- V5Pb in Cmmm: GGA-PBEsol lowest optical phonon at the zone centre (negative if imaginary) 110.4 cm⁻¹
- Zr2AuAs4 in P-4m2: HSE06 hybrid DFT lowest optical phonon at the zone centre (negative if imaginary) 52.00 cm⁻¹